First-principles data

Calculations on Pt<sub>4</sub>SSe<sub>4</sub>Te<sub>3</sub> (Cm) with r2SCAN+rVV10 (remark: doubtful: it includes the strain energy of another functional's geometry) yield a formation energy of -0.4 eV per atom.
Calculations on SnBiSbTe<sub>4</sub> (I-4m2) with MACE-MPA-0 (machine-learned potential) yield a formation energy of -0.1 eV per atom.